Calculated properties

zinc tantalate (ZnTa₂O₆) (C2), -1.2% (001) biaxial strain by HSE → calculated energy gap 5.66 eV; vs experiment: unstrained ZnTa2O6 (Pbcn): band gap 4.36 eV